{"compound": "2L InSe (parallel, AbbA BccB → AbbA CaaC midpoint)", "system": "biaxial strain ε = +2%, site order: bottom to top, uppercase = anion", "method": "rev-vdW-DF2", "remark": "not checked against measurements; sensitive to the choice of valence shells", "sliding energy measured from the AbbA BccB registry [meV per unit cell]": 22.72, "interlayer distance between facing atomic planes [Å]": 3.122}